Computed values

Calculations on monoclinic Sr₂OSe (P2₁/c, monoclinic) with r2SCAN+rVV10 yield a formation energy of -2.62 eV per atom.